Calculated properties

crystal & system & functional & remark & result \\
\hline
thermal ALD recipe for RhAl that doses [RhCl(PF₃)₂]2 first, AlCl₃ second and H₂ last onto (110)-oriented, Al/Rh-terminated RhAl & doses: 10 Pa for 2 s then 100 Pa for 10 s then 100 Pa for 10 s, with 5 s purges & a mean-field microkinetic model on rev-vdW-DF2 (worse than guessing on published processes) & this model missed its lab check; growth from the precursor alone may be false; self-limited growth, off the film's composition, with solid Rh2P favoured & net Al GPC at 300 °C 0.13 atoms/nm²; net Rh GPC at 300 °C 7.5 atoms/nm² \\
thermal ALD of Ni2Al3 on Al-terminated Ni2Al3(10-11) from Ni(PF3)4, then Al(C2H5)3 & doses: 10 Pa for 2 s then 100 Pa for 10 s, with 5 s purges & a mean-field microkinetic model on optB88-vdW//rev-vdW-DF2 (worse than guessing on published processes) & this model missed its lab check; the cycles deposit an excess of the co-reactant's metal, with solid C favoured; the co-reactant alone keeps depositing its own metal; not yet steady & net Al GPC at 400 °C 130 atoms/nm²; net Ni GPC at 400 °C 0.00 atoms/nm² \\
thermal ALD of NiAl on Al/Ni-terminated NiAl(110) from Ni(iPr-amd)2, then Al(CH3)3 & doses: 10 Pa for 2 s then 100 Pa for 10 s, with 5 s purges, iPr-amd: N,N'-diisopropylacetamidinate & a mean-field microkinetic model on RPBE//rev-vdW-DF2 (worse than guessing on published processes) & this model missed its lab check; the precursor already loosens a ligand as it lands; the model has no sink for the precursor's carbon, so any that stays limits growth; no growth of NiAl, with solid C favoured; that may be false, as this functional puts deposition too far uphill & net Al GPC at 200 °C 0.00 atoms/nm²; net Ni GPC at 200 °C 0.00 atoms/nm²; net Al GPC at 300 °C 0.022 atoms/nm²; net Ni GPC at 300 °C 0.00 atoms/nm² \\
thermal ALD of CoAl on Al/Co-terminated CoAl(110) from Co(tmeda)Cl2, then AlH(CH3)2 & doses: 10 Pa for 2 s then 100 Pa for 10 s, with 5 s purges, tmeda: tetramethylethylenediamine & a mean-field microkinetic model on optB88-vdW//rev-vdW-DF2 (worse than guessing on published processes) & this model missed its lab check; the model has no sink for the precursor's carbon, so any that stays limits growth; the cycles deposit an excess of the co-reactant's metal, with solid C favoured; the co-reactant alone keeps depositing its own metal & net Al GPC at 300 °C 110 atoms/nm²; net Co GPC at 300 °C 0.00 atoms/nm²; net Al GPC at 400 °C 5500 atoms/nm²; net Co GPC at 400 °C 0.00 atoms/nm² \\
thermal ALD of RuAl on Al/Ru-terminated RuAl(110) from [RuCl2(CO)3]2, then Al(CH3CH(CH2)CH3)3 & doses: 10 Pa for 2 s then 100 Pa for 10 s, with 5 s purges & a mean-field microkinetic model on optB88-vdW//rev-vdW-DF2 (worse than guessing on published processes) & this model missed its lab check; growth from the precursor alone may be false; the model has no sink for the precursor's carbon, so any that stays limits growth; self-limited growth, off the film's composition, with solid C favoured; the amount may depend on the film's assumed reach & net Al GPC at 100 °C 15 atoms/nm²; net Ru GPC at 100 °C 10 atoms/nm² \\
Al$_{3}$Ti-on-Al$_{3}$Ti(110) thermal ALD (Al termination, Ti(CH$_{3}$CH(CH$_{3}$)O)4 first, AlH(CH$_{3}$)$_{2}$ second) & doses: 10 Pa for 2 s then 100 Pa for 10 s, with 5 s purges & a mean-field microkinetic model on r2SCAN+rVV10//rev-vdW-DF2 (worse than guessing on published processes) & this model missed its lab check; the model has no sink for the precursor's carbon, so any that stays limits growth; saturation is unsure, as dense layers rebuild the surface; no growth of Al3Ti, with solid C favoured; that may be false, as this functional puts deposition too far uphill; the co-reactant alone keeps depositing its own metal & net Al GPC at 100 °C 0.0059 atoms/nm² \\
thermal ALD of CuAl on Al/Cu-terminated η2-CuAl(001) (axes b < c < a) from Cu(P(CH3)3)Cp, then Al(CH3)3, then H2 & doses: 10 Pa for 2 s then 100 Pa for 10 s then 100 Pa for 10 s, with 5 s purges & a mean-field microkinetic model on r2SCAN+rVV10//rev-vdW-DF2 (worse than guessing on published processes) & this model missed its lab check; the precursor already loosens a ligand as it lands; the model has no sink for the precursor's carbon, so any that stays limits growth; saturation is unsure, as dense layers rebuild the surface; self-limited growth, off the film's composition, with solid C favoured; not yet steady & net Al GPC at 200 °C 0.14 atoms/nm²; net Cu GPC at 200 °C 0.41 atoms/nm² \\
thermal ALD of ZrAl3 on Al-terminated D023-ZrAl3(110) from ZrI4, then AlCl3, then H2 & doses: 10 Pa for 2 s then 100 Pa for 10 s then 100 Pa for 10 s, with 5 s purges & a mean-field microkinetic model on rev-vdW-DF2 (worse than guessing on published processes) & this model missed its lab check; no growth of ZrAl3, with solid ZrCl2 favoured; that may be false, as this functional puts deposition too far uphill; not yet steady & net Al GPC at 100 °C 0.00 atoms/nm²; net Zr GPC at 100 °C 0.00 atoms/nm² \\
thermal ALD of CuAl2 on Al/Cu-terminated θ-CuAl2(101) from [Cu(iPr-amd)]2, then Al(CH3)3, then H2 & doses: 10 Pa for 2 s then 100 Pa for 10 s then 100 Pa for 10 s, with 5 s purges, iPr-amd: N,N'-diisopropylacetamidinate & a mean-field microkinetic model on RPBE//rev-vdW-DF2 (worse than guessing on published processes) & this model missed its lab check; growth from the precursor alone may be false; the precursor already loosens a ligand as it lands; the model has no sink for the precursor's carbon, so any that stays limits growth; saturation is unsure, as dense layers rebuild the surface; growth, off the film's composition, with solid C favoured; the co-reactant alone keeps depositing its own metal & net Al GPC at 300 °C 0.59 atoms/nm²; net Cu GPC at 300 °C 1.1 atoms/nm² \\